DFT results

WZrGeSi3 in P4mm, in the TaWGeSi3 lattice | r²SCAN+SOC | density of states within about 0.2 eV of the Fermi level: 0.281 states/eV per atom